Simulation summary

compound, case, theory, Bader charge of the reacting Ru atom at the transition state [e], Bader charge of the reacting Si atom at the transition state [e], Bader charge of the reacting C atom at the transition state [e], Bader charge of the reacting N atom at the transition state [e]
clean Ru(0001), "reaction C7H15F3NSi* → CH2* + C6H13F3NSi* at a full inhibitor layer of (dimethylamino)dimethyl(3,3,3-trifluoropropyl)silane (bound by SiMe2(C2H4CF3)(NMe2) → SiC7H15NF3* + ½ H2; 1.9 per nm²), slab cell with a surface area of 1.57 nm²", r2SCAN+rVV10, 0.11, 2.71, -0.99, -1.40